Within RPBE//rev-vdW-DF2, Al(CH3)Br* → Al(CH3)* + Br* on Mo(110) (remark: this method puts whole depositions too far uphill; a bond is so stretched that an adsorbate may be little more than its pieces) is found to have a ΔE_rxn (species adsorbed separately) of -0.36 eV.